At the DFT-r2SCAN level, Al1 Bi1 O6 Zn2 in No. 146 (-1% biaxial strain in the (11-20) plane) shows a unit cell dimension c of 13.80 Å, a density of 7.183 g cm⁻³, a nearest-neighbor distance averaged over all atoms of 1.951 Å, a shortest bond length from Zn to its first coordination sphere of 1.992 Å and a (112̄0) out-of-plane strain of 0.792 %.